Simulation summary

r2SCAN on HSE06 geometries run on θ-Al2O3 (C2/m), Mg on Al's site next to a vacancy of Al, charge -1, spin 3/2, on the Al site with 4 O at a mean 1.77 Å and the Al site with 6 O at a mean 1.93 Å, about Cs symmetry, nucleus: O with 3 Al at 1.89 to 1.91 Å and 1 O at 2.17 Å, 5.57 Å from the atom with the most spin (remark: the ground state is unsure) finished: quadrupole coupling eQVzz/h of ¹⁷O = -7.70 MHz, net spin on the atom (in its Voronoi cell) = 0.515 electrons